Simulation summary

Task: estimate the r2SCAN meta-GGA result for Si at the Σ3 (112)[1-10] symmetric tilt grain boundary in fcc Rh (substituting for Rh, 5.65 solute atoms per nm²) (remark: the solute changed the boundary's structure).
Answer: shortest Si-Rh distance 2.41 Å, shortest Si-Si distance 2.69 Å, Bader charge of the Si solute 1.01 e and expansion normal to the boundary, relative to the clean one -0.17 Å